First-principles data

According to DFT (PBEsol), the band of the skeletal bend at CH bonded to two C and Hf (the 2nd highest in wavenumber of 3 such; 2 modes per cell) at the reacting site after the step O-H* + Hf(MeCp)2Me(OMe) → O-Hf(MeCp)2Me* + MeOH on α-cristobalite SiO2(101) with 4.9 single silanols per nm² (1.6 nm² cell) (remark: not checked against measurements; the product may have lower forms; rough, from few k-points) has an absolute IR intensity A per cell (E ∥ surface, both directions summed) of 0.2 km/mol.